InFeZr₂ [P4/mmm] | DFT-PBEsol | total magnetic moment per atom 0.16 μB per atom
PbSi4C [Imm2] | DFT-HSE06 (remark: without LO-TO splitting) | top zone-centre optical mode 669 cm⁻¹